Computed values

According to EAM (force field), rhombohedral NiAg3Al3 in R3m (remark: without LO-TO splitting) has a highest Γ-point phonon frequency of 278 1/cm.

At the SevenNet-0 (machine-learned potential) level, triclinic PbBiAsS5 in P-1 (remark: without LO-TO splitting) shows a highest Γ-point phonon frequency of 401 1/cm.

At the PET-OMAD-S (machine-learned potential) level, hexagonal HfBi in P6_3/mmc (remark: without LO-TO splitting) shows a highest Γ-point phonon frequency of 155 1/cm.

According to PET-OMat-S (machine-learned potential), Hf2ZrW3N6 in P-62m (remark: without LO-TO splitting) has a highest Γ-point phonon frequency of 577 1/cm.

According to PET-OMat-S (machine-learned potential), trigonal MoNi3Si5 in P3m1 (remark: without LO-TO splitting) has a highest Γ-point phonon frequency of 389 1/cm.

At the rVV10 level, triclinic C9H6FNO3Se in P-1 (remark: without LO-TO splitting) shows a highest Γ-point phonon frequency of 3186 1/cm.

According to PBEsol, Rb3TaSeTe3 in R3m (remark: without LO-TO splitting) has a highest Γ-point phonon frequency of 280 1/cm.

At the SevenNet-0+D3(BJ) (machine-learned potential) level, hexagonal krypton in P6_3/mmc (+2% uniaxial strain along [1-100]) (remark: without LO-TO splitting) shows a highest Γ-point phonon frequency of 45 1/cm.

According to SevenNet-l3i5 (machine-learned potential), orthorhombic Rb2CdSi in Cmcm (remark: without LO-TO splitting) has a highest Γ-point phonon frequency of 280 1/cm.

According to PBEsol, tetragonal La2TiZnSb2O2 in P-4m2 (remark: without LO-TO splitting) has a highest Γ-point phonon frequency of 401 1/cm.

According to r2SCAN, MnCo3Pd2Ni2 in P-4m2 (remark: without LO-TO splitting) has a highest Γ-point phonon frequency of 257 1/cm.

At the PBEsol level, tetragonal TaPt6Ge in P4/mmm (remark: without LO-TO splitting) shows a highest Γ-point phonon frequency of 179 1/cm.

According to SevenNet-l3i5 (machine-learned potential), rhombohedral Pb2SnHg2Te5 in R3m (remark: without LO-TO splitting) has a highest Γ-point phonon frequency of 115 1/cm.

At the SevenNet-l3i5 (machine-learned potential) level, orthorhombic Pt5Ag in Cmmm (remark: without LO-TO splitting) shows a highest Γ-point phonon frequency of 173 1/cm.

At the PBEsol level, cubic SrCd5 in F-43m (remark: without LO-TO splitting) shows a highest Γ-point phonon frequency of 175 1/cm.

According to Stillinger-Weber (force field), tetragonal CdZn2HgTe4 in I-4 (remark: without LO-TO splitting) has a highest Γ-point phonon frequency of 264 1/cm.

At the SevenNet-l3i5 (machine-learned potential) level, orthorhombic Ti3Ni3Ge2Si in Imm2 (remark: without LO-TO splitting) shows a highest Γ-point phonon frequency of 338 1/cm.

At the PBEsol level, hexagonal YTi3N4 in P6_3/mmc (remark: without LO-TO splitting) shows a highest Γ-point phonon frequency of 610 1/cm.

At the r2SCAN level, L12 YAl3 in Pm-3m (remark: without LO-TO splitting) shows a highest Γ-point phonon frequency of 304 1/cm.

According to PET-OMat-S (machine-learned potential), orthorhombic CoPt2Cu2Al in Fmm2 (remark: without LO-TO splitting) has a highest Γ-point phonon frequency of 312 1/cm.

At the HSE06 level, Ni3AuInBi in P-6m2 (remark: without LO-TO splitting) shows a highest Γ-point phonon frequency of 185 1/cm.

According to PBEsol, ZnCdSi2As4 in I-4 (remark: without LO-TO splitting) has a highest Γ-point phonon frequency of 390 1/cm.

According to PET-MAD-S 1.6 (machine-learned potential), trigonal Mg3Zn3S4Se2 in P3m1 (remark: without LO-TO splitting) has a highest Γ-point phonon frequency of 399 1/cm.

At the PET-MAD-S 1.6 (machine-learned potential) level, rhombohedral Pb7S6Se in R-3 (remark: without LO-TO splitting) shows a highest Γ-point phonon frequency of 208 1/cm.